First-principles data

rev-vdW-DF2 gives the step CH$_{3}$OH* → CH$_{2}$OH* + H* on hfac-precovered Ru(0001) (1.3 hfac/nm²) (1.59 nm² cell, hfac: hexafluoroacetylacetonate) (remark: this method missed its lab check on clean surfaces' barriers; any barrier to entering the layer is left out) a saddle-point energy with respect to the gaseous reactant of -0.44 eV.
optB88-vdW//rev-vdW-DF2 gives the decomposition of SiH$_{2}$Cl$_{2}$* to SiHCl$_{2}$* + H* over Ni/Si-terminated NiSi(111) in the presence of coadsorbed CO (8.6 nm⁻²) (periodic surface cell of 1.16 square nanometres) (remark: the same calculation in rev-vdW-DF2 missed its lab check on clean surfaces' barriers; the barrier may be too high, as the path starts above the reactants' lowest state) a saddle-point energy with respect to the gaseous reactant of 1.00 eV and a ΔΔE_TS (covered − clean, each vs. gas phase) of 1.22 eV.
r²SCAN+rVV10//rev-vdW-DF2 gives the reaction Co(iPr-amd)2* → Co(iPr-amd)* + iPr-amd* on Co/Si-terminated CoSi(100) precovered with 10.2 H per nm² (1.56 nm² cell, iPr-amd: N,N'-diisopropylacetamidinate) (remark: the same calculation in rev-vdW-DF2 missed its lab check on clean surfaces' barriers; the energy of spin polarization is rev-vdW-DF2's; only an estimate, as no saddle converged; the slab's lower magnetic state isn't used; may be bound too weakly, as this method favours another spin) a saddle-point energy with respect to the gaseous reactant of -1.63 eV.
optB88-vdW//rev-vdW-DF2 predicts that the dissociation of adsorbed AlH$_{3}$(N(CH$_{3}$)$_{3}$) into adsorbed AlH$_{3}$ and adsorbed N(CH$_{3}$)$_{3}$ on Mo(110) with 8.0 Cl nm⁻² preadsorbed (periodic surface cell of 1.12 square nanometres) (remark: the same calculation in rev-vdW-DF2 missed its lab check on clean surfaces' barriers; the barrier may be too high, as the path starts above the reactants' lowest state; the layer rearranges into a higher form than its reference, and a lower one may exist; only an estimate, as no saddle converged) has a saddle-point energy with respect to the gaseous reactant of 0.49 eV.
RPBE//rev-vdW-DF2 gives the reaction Mo(CO)₆* → Mo(CO)₅* + CO* on Si-terminated tetragonal MoSi₂(112) precovered with 6.1 Cl per nm² (cell cross-section 1.65 nm^2) (remark: the surface itself rearranges; the search may have missed a lower arrangement of the layer; may include a further rebuilding of the surface) a saddle-point energy with respect to the gaseous reactant of 2.00 eV.
rev-vdW-DF2 gives the reaction Rh(cod)(Cp)* → Rh(cyclo[CCHCHCHCH])(cod)* + H* on Rh(211) precovered with 7.9 O per nm² (1.78 nm² cell, cod: 1,5-cyclooctadiene) (remark: this method missed its lab check on clean surfaces' barriers; the surface itself rearranges; the layer rearranges into a higher form than its reference, and a lower one may exist) a saddle-point energy with respect to the gaseous reactant of 0.06 eV and a ΔΔE_TS (covered − clean, each vs. gas phase) of 2.76 eV.
RPBE//rev-vdW-DF2 gives the reaction SiCl$_{4}$* → SiCl$_{3}$* + Cl* on Ru/Si-terminated CsCl-type RuSi(110) with 2.1 trimethylenemethane (tmm) per nm² preadsorbed (0.97 nm² cell, tmm: trimethylenemethane) (remark: DFT didn't follow the whole path) a saddle-point energy with respect to the gaseous reactant of 1.48 eV.
RPBE//rev-vdW-DF2 predicts that the step HCOOH* → CHOH* + O* on hfac-precovered Ir(211) (1.6 hfac/nm²) (1.82 nm² cell, hfac: hexafluoroacetylacetonate) (remark: any barrier to entering the layer is left out) has a saddle-point energy with respect to the gaseous reactant of 0.37 eV.
r²SCAN+rVV10//rev-vdW-DF2 predicts that SiH$_{2}$I$_{2}$* → SiHI$_{2}$* + H* on Cl-precovered, Si-terminated NbSi$_{2}$(10$\bar{1}$2) (9.1 Cl/nm²) (periodic surface cell of 1.53 square nanometres) (remark: the same calculation in rev-vdW-DF2 missed its lab check on clean surfaces' barriers; the layer has a lower arrangement that the search missed; the surface itself rearranges; counts from the reactant's rearranged layer; the top may be too high, as its layer is in a higher form than the reactant's; the search may have missed a lower arrangement of the layer; may include a further rebuilding of the surface) has a saddle-point energy with respect to the gaseous reactant of 1.69 eV.
optB88-vdW//rev-vdW-DF2 predicts that the reaction AlH(CH3)2* → Al(CH3)2* + H* on Al/Sc-terminated Al3Sc(111) precovered with 8.6 Br per nm² (1.16 nm² cell) (remark: the same calculation in rev-vdW-DF2 missed its lab check on clean surfaces' barriers; the saddle has no imaginary mode on a rigid slab; any barrier to entering the layer is left out) has a saddle-point energy with respect to the gaseous reactant of -0.88 eV.
rev-vdW-DF2 gives the reaction IrCl3* → IrCl2* + Cl* on Si-terminated IrSi(011) (axes b < a < c) precovered with 3.8 N(CH3)2 per nm² (periodic surface cell of 1.57 square nanometres) (remark: this method missed its lab check on clean surfaces' barriers; the saddle has no imaginary mode on a rigid slab; the layer rearranges into a higher form than its reference, and a lower one may exist; an earlier saddle may be higher) a saddle-point energy with respect to the gaseous reactant of -4.05 eV.
optB88-vdW//rev-vdW-DF2 predicts that the reaction SiHCl3* → SiHCl2* + Cl* on Si-terminated TaSi2(10-12) precovered with 7.9 CH3 per nm² (1.53 nm² cell) (remark: the same calculation in rev-vdW-DF2 missed its lab check on clean surfaces' barriers; the layer has a lower arrangement that the search missed; the barrier may be too high, as the path starts above the reactants' lowest state; the surface itself rearranges; the layer rearranges into a higher form than its reference, and a lower one may exist; the barrier may be too low, as DFT didn't follow the whole path) has a saddle-point energy with respect to the gaseous reactant of 1.32 eV.